According to DFT-r2SCAN, a boron interstitial defect (B_i) in cubic AsIn in F-43m (defect charge of +1) (remark: the host's gap nearly or wholly closes in this functional) has a minimum principal value of the onsite force-constant tensor Φ_ii of the boron atom of 1.7 eV/Å², a B self-force constant in the principal direction of intermediate stiffness of 1.7 eV/Å² and a largest eigenvalue of the on-site force-constant matrix of B of 33.9 eV/Å².